Simulation summary

1. Ca3S2Te in P-3m1, -1.5% biaxial strain in the (0001) plane: HSE theoretical band gap 1.88 eV
2. BaHfAs2O8 in P-3, trigonal: B3LYP theoretical band gap 6.27 eV
3. GeSb2Se4 in R-3m, rhombohedral, ε_[0001] = -0.75%, uniaxial: PBE0 theoretical band gap 0.91 eV
4. MgInGa4S8 (magnesium indium gallium sulfide) in F-43m, cubic, ε_[111] = -3%, uniaxial: LAK theoretical band gap 0.00 eV
5. YB2 (yttrium diboride) in I4/mmm, tetragonal, using the YC2 cell parameters: GGA-PBEsol theoretical band gap 0.00 eV; vs measured: unstrained YB2 (P6/mmm): band gap 0 eV (metallic, no gap)
6. Zr2AgSi (zirconium silver silicide) in P4/mmm, tetragonal, using the Zr2AgAl cell parameters: HISS theoretical band gap 0.00 eV
7. B4 magnesium selenide, (0001) biaxial strain, ε_∥ = +2%, ε_⊥ = 0: evGW0@PBEsol theoretical band gap 4.09 eV; vs measured: unstrained MgSe (zinc blende, F-43m): band gap 4.05 eV (300 K)
8. BaMgSe2 in P63/mmc: SCAN theoretical band gap 2.13 eV
9. SnSe2 (stannic selenide) in I-42d, tetragonal: DD-RSH-CAM theoretical band gap 2.73 eV; vs measured: SnSe2 (P-3m1): band gap 1.0 eV
10. ScBi2SbS6 in P1, triclinic: HSE theoretical band gap 2.40 eV
11. ordered GeS0.75Te0.25 in C2/m, monoclinic: GW (G₀W₀@r²SCAN) theoretical band gap 0.20 eV
12. Ca2TeI2 in R-3m, rhombohedral, using the Sr2TeI2 cell parameters: GLLB-SC theoretical band gap 4.97 eV
13. Mg3RuNi2In3 in P-62m: PBEsol+DMFT theoretical band gap 0.00 eV
14. InAl2N3 (indium aluminum nitride) in P3m1, trigonal, ε_[0001] = +3%, uniaxial: DD-RSH-CAM theoretical band gap 2.28 eV
15. Lu2InSn3O6 (lutetium indium tin oxide) in C2/m, monoclinic, (010) plane strained biaxially by -3%: r²SCAN theoretical band gap 0.00 eV
16. ordered HfS1.5Se0.5 in Pm, monoclinic, (100) plane strained biaxially by -0.75%: r²SCAN+D3(BJ) theoretical band gap 1.03 eV
17. Li4AgAu3Se4 (lithium silver gold selenide) in C2/m, monoclinic, using the Li4AgAu3S4 cell parameters: HSE theoretical band gap 1.91 eV
18. VPb2Cl6 in C2/m: LDA+U theoretical band gap 1.57 eV
19. ScTiP (scandium titanium phosphide) in P4/nmm, tetragonal: r²SCAN+SOC theoretical band gap 0.00 eV
20. ScTaO4 in C2/c: HSE theoretical band gap 5.48 eV
21. WPd2 intermetallic in Immm, orthorhombic, (001) plane strained biaxially by +1%: HSE theoretical band gap 0.00 eV
22. AgCuCdGeS4 in I-4, on the lattice of AgCuCdSiS4: HSE theoretical band gap 1.61 eV
23. Cd5STe4 in I-4: SCAN theoretical band gap 0.96 eV
24. V4InAlC2 (vanadium indium aluminum carbide) in P-6m2, hexagonal: r²SCAN theoretical band gap 0.00 eV